First-principles data

Crystal & Space group & Case & Theory & Remark & Result & experiment \\
\hline
ordered Ga$_{0.5}$Al$_{0.5}$P & No. 115 & +1.5% biaxial strain in the (001) plane, other dimensions held & GFN1-xTB (tight binding) & - & energy relative to the unstrained cell 4.629 meV/atom; mean in-plane stress, positive in tension 2.175 GPa & - \\
gupeiite (Fe$_{3}$Si) & - & - & r2SCAN+rVV10 & doubtful: it includes the strain energy of another functional's geometry & formation energy -0.21 eV/atom & formation enthalpy = -94.13 kJ/mol \\